Computed values

Ca2BeH2F4 (space group I-42m) by TASK -> theoretical min. direct gap minus E_g (TASK mGGA) 0.04 eV
ZnSi8S (space group R3m) by TASK -> theoretical min. direct gap minus E_g (TASK mGGA) 0.67 eV
AgBaSeF (space group P4/nmm, tetragonal) by TASK -> theoretical min. direct gap minus E_g (TASK mGGA) 0.00 eV
IrGaSe3 (space group C2/m, monoclinic) by TASK -> theoretical min. direct gap minus E_g (TASK mGGA) 0.12 eV
SnCa2Li6S6 (space group R-3, rhombohedral) by TASK -> theoretical min. direct gap minus E_g (TASK mGGA) 0.09 eV
ordered GaSe0.5S0.5 (space group P63mc, hexagonal) by TASK -> theoretical min. direct gap minus E_g (TASK mGGA) 0.29 eV
metaboric acid (HBO2) (space group Cc, monoclinic) by TASK -> theoretical min. direct gap minus E_g (TASK mGGA) 0.34 eV
AlGaSi2As2 (space group P3m1, trigonal) by TASK -> theoretical min. direct gap minus E_g (TASK mGGA) 0.53 eV
Sn4O3F2 (space group R3) by TASK -> theoretical min. direct gap minus E_g (TASK mGGA) 0.17 eV
Zr3OS5 (space group Cm) by TASK -> theoretical min. direct gap minus E_g (TASK mGGA) 0.18 eV
AgCaTeF (space group P4/nmm, tetragonal) by TASK -> theoretical min. direct gap minus E_g (TASK mGGA) 0.00 eV
CdSrOS (space group P63mc, hexagonal) by TASK -> theoretical min. direct gap minus E_g (TASK mGGA) 0.00 eV
HfSnS3 (space group Pnma) by TASK -> theoretical min. direct gap minus E_g (TASK mGGA) 0.00 eV
Ga5AsN6 (space group Cmc21, orthorhombic) by TASK -> theoretical min. direct gap minus E_g (TASK mGGA) 0.13 eV
GaZnAsS (space group Pmm2, orthorhombic) by TASK -> theoretical min. direct gap minus E_g (TASK mGGA) 0.00 eV
CuAlTe2 (space group I-42d) by TASK -> theoretical min. direct gap minus E_g (TASK mGGA) 0.04 eV